r²SCAN+rVV10 gives the reaction C3H8(g) → CH(CH3)2* + H* (dissociative adsorption) at two neighbouring atoms of a step's edge (bare C and bare C) on otherwise hydrogen-terminated 4H-SiC(0001) surface with steps one bilayer high (2.62 nm² simulation cell) a transition-state interatomic distance of the C–C bond made in the reaction of 4.00 Å, a TS distance between the H and C atoms that become bonded of 1.41 Å, a R(C-H) in the transition-state geometry, bond broken of 1.39 Å and a lower bound on ν_imag at the transition state of 1610 cm-1.
r²SCAN+rVV10 gives the reaction C2F3O* → CF3* + CO* at a full inhibitor layer of CF3COOH (bound by CF3COOH → C2OF3* + O* + ½ H2; 3.9 per nm²) on Mo(110) (clean surface) (1.54 nm² periodic slab model) a C-C separation in the transition state, bond broken in the reaction of 2.16 Å, a lower bound on ν_imag of the transition state of 241 cm-1 and an E_a(with ZPE) − E_a(without ZPE) of -0.06 eV.